## SnSi3Ge4 (Fmm2, #42)
r2SCAN meta-GGA results
lattice parameter a: 8.051 Å
b-axis lattice constant: 16.07 Å
unit-cell parameter c: 11.34 Å

## Zn2STe (R3m), As substituting for S (site 1 of 2), 1 in 8
r2SCAN meta-GGA results
lattice parameter a: 4.054 Å
unit-cell parameter c: 40.42 Å
average distance from the dopant site to its 4 nearest neighbors: 2.388 Å
relative change in mean atomic volume: 0.162 %

## NiFe7B4 (Amm2, #38)
r2SCAN meta-GGA results
lattice parameter a: 7.174 Å
b-axis lattice constant: 4.226 Å
unit-cell parameter c: 7.193 Å

## AgLa2Si3 (Fmmm, #69)
r2SCAN meta-GGA results
lattice parameter a: 8.412 Å
b-axis lattice constant: 8.899 Å
unit-cell parameter c: 14.52 Å

## W2La2O9 (P-1, #2), substitutional arsenic on the tungsten site (As_W) (5-fold site), 1 in 4
HSE06 hybrid DFT results
lattice parameter a: 7.040 Å
b-axis lattice constant: 7.241 Å
unit-cell parameter c: 7.258 Å
average distance from the dopant site to its 5 nearest neighbors: 1.773 Å
relative change in mean atomic volume: -2.086 %

## AlNi2Sc (Fm-3m, #225)
r2SCAN meta-GGA results
lattice parameter a: 6.007 Å
lab value: a = 5.99 Å (MnCu2Al type)

## W3NbCN3 (Cm, #8), substitutional molybdenum on the tungsten site (Mo_W) (next to 1 C and 5 N), 1 in 9
r2SCAN meta-GGA results
lattice parameter a: 5.694 Å
b-axis lattice constant: 5.801 Å
unit-cell parameter c: 5.773 Å
average distance from the dopant site to its 6 nearest neighbors: 2.222 Å
relative change in mean atomic volume: -0.043 %

## CsSrBr3 (cesium strontium bromide) (R3c, #161)
GGA-PBEsol results
lattice parameter a: 8.343 Å
unit-cell parameter c: 19.95 Å
D_calc: 3.813 g/cm³
average nearest-neighbor distance: 3.104 Å
shortest interatomic contact: 2.982 Å